formula  case  theory  remark  result
perovskite NdScO3  stress-free, space group Pnma, pseudocubic axes a ≤ b ≤ c, single domain at 0 K and fixed strain  r2SCAN+rVV10 with its own Born charges and ε∞  -  zero-frequency relative permittivity along a 23.3; static permittivity in the b direction 23.2; c-axis static dielectric constant 23.2
amorphous In-Zn-O with In:Zn = 1:3  O atom (neighbours Zn at 1.93 Å (which has 4 O), Zn at 2.00 Å (4 O), Zn at 2.07 Å (3 O), In at 2.10 Å (5 O); 2.45 Å from the defect) at an O vacancy holding one H (charge +1; as H on metal; the missing O was bonded to 3 In and 1 Zn; nearest metals Zn at 2.0 Å, In at 2.1 Å, In at 2.2 Å, In at 2.7 Å and Zn at 2.8 Å)  r2SCAN ΔSCF  not checked against measurements; a learned potential made the glass; without the cell's charged background, about 0.2 eV higher per unit of positive charge  O 1s core-level shift (CLS) from the mean O binding energy in the pristine film 0.51 eV